We ran DFT (PBE) on FePb2TaO6 [Fm-3m, no. 225] (remark: doubtful: it includes the strain energy of another functional's geometry) and found that its formation energy is -1.9 eV per atom.